DFT results

crystal; space group; theory; result
GeSnTe4; Cmc21; r²SCAN+rVV10; DOS within ~0.4 eV of E_F 0.332 states/eV per atom
InGa2Al3N6; Cm; PBE; atomic volume 12 Å3/atom